First-principles data

DFT-HSE06 run on copper gallium diselenide (110) [I4̄2d]/zinc germanium phosphide (110) [I4̄2d] (remark: not checked against measurements) finished: valence-band offset (CuGaSe₂ minus ZnGeP₂) = 0.03 eV, conduction-band offset (CuGaSe₂ minus ZnGeP₂) = -0.46 eV